DFT results

formula; symmetry; case; theory; theoretical band gap [eV]
SnGeO4; Cmmm, #65; -; PW91; 1.00
Ti3ZrO8; P-4m2, #115; +2.4% isotropic strain within the (001) plane; GFN1-xTB (tight binding); 1.60